* trigonal CoTeBr (P3m1): LDA bulk modulus K 36 GPa
* rhombohedral Sc₂SbSe (R3̄m), at the lattice parameters of Sc₂SbTe: r2SCAN bulk modulus K 45 GPa